Simulation summary

Ag3Tl3TeSe5 (Cm)
functional: LDA
remark: doubtful: it includes the strain energy of another functional's geometry
energy of mixing from AgTlSe2 and AgTlTe2 in the R-3m structure: 2.907 meV/atom